Simulation summary

Ru (0001), bare, reaction MoO2Cl2 → MoOCl2* + O* at a full inhibitor layer of ethanol (bound by EtOH → C2H5O* + ½ H2; 5.7 per nm²), less one molecule per cell,, 1.57 nm² cell, gas at 10 Pa
functional: transition-state theory on optB88-vdW//r2SCAN+rVV10
remark: not checked against measurements; from a constrained structure, not a true saddle; the adsorbed precursor is ionized, so this holds only at about one per cell; the inhibitors move aside, over an unknown barrier; the rate leaves out the wait in a deeper state, so may be far too fast; the top may be a constrained point on the way into the layer; with estimated vibrations
common logarithm of the forward reaction rate coefficient (per second, from the adsorbed state) at 400 °C: 12.2